DFT results

1. the gas-phase reaction Rh(MeCp)(CO)2 → Rh(CO)2 + MeCp: a collision-limit estimate on ωB97M-V//PBE0-D3(BJ) (remark: not checked against measurements; unsure, as CCSD(T) disagrees) log₁₀ of the upper-bound high-pressure-limit rate coefficient in s⁻¹ at 200 °C -19.0, log₁₀ of the upper-bound high-pressure-limit rate coefficient in s⁻¹ at 300 °C -12.1, log₁₀ of the upper-bound high-pressure-limit rate coefficient in s⁻¹ at 400 °C -7.2